Computed values

- ZrPd12Bi3 (space group P4/mmm), neutral O interstitial, 32-atom cell, from the pure elements: SevenNet-0 (machine-learned potential) energy of formation -0.18 eV
- YRu2GeSi (space group #107), (100) slab, d_slab = 8.3 Å: r²SCAN workfunction 4.41 eV